DFT results

compound & system & functional & remark & reaction Gibbs energy ΔrG at 100 °C and 1 bar [kJ/mol] & reaction Gibbs energy ΔrG at 200 °C and 1 bar [kJ/mol] & reaction Gibbs energy ΔrG at 300 °C and 1 bar [kJ/mol] & reaction Gibbs energy ΔrG at 400 °C and 1 bar [kJ/mol] \\
\hline
the gas-phase ligand exchange Ir(Me-amd)(CO)2 + BH3 → IrH(CO)2 + BH2N(C(CH3)(NCH3))(CH3) & Me-amd: N,N'-dimethylacetamidinate & ωB97M-V//ωB97X-D3(BJ) & not checked against measurements & 18.6 & 14.3 & 9.9 & 5.5 \\
gas-phase reaction MoCl5 + Si(OCH3)(OSiH3)3 → Mo(CH3O)Cl4 + SiCl(OSiH3)3 & second reactant: a molecular model of a methoxy group; surface modeled: silica & ωB97M-V//ωB97X-D3(BJ) & not checked against measurements & -30.7 & -30.9 & -31.2 & -31.4 \\
gas-phase reaction MoOF4 + SiCl(OSiH3)3 → MoOClF3 + SiF(OSiH3)3 & second reactant: a molecular model of a chloride; surface modeled: silica & ωB97M-V//ωB97X-D3(BJ) & not checked against measurements & -30.2 & -31.0 & -31.9 & -32.9 \\